Calculated properties

| crystal | method | Ti-O distance in the transition state (breaking bond) [Å] | magnitude of the transition state's imaginary frequency (rigid slab) [cm-1] | net Bader charge on the adsorbate in the transition state [e] | zero-point correction to the forward barrier [eV] |
|---|---|---|---|---|---|
| the reaction Ti(CH3CH(CH3)OH)(CH3CH(CH3)O)(NH)* → Ti(CH3CH(CH3)O)(NH)* + CH3CH(CH3)OH* on N/Ti-terminated TiN(100) | rev-vdW-DF2 | 3.34 | 31 | -0.44 | -0.02 |